First-principles data

Compound & Symmetry & Functional & Resistivity–mean free path product along the worst axis [×10⁻¹⁶ Ω m²] \\
\hline
PdAgAu$_{6}$ & Amm2, orthorhombic & r2SCAN & 10.8 \\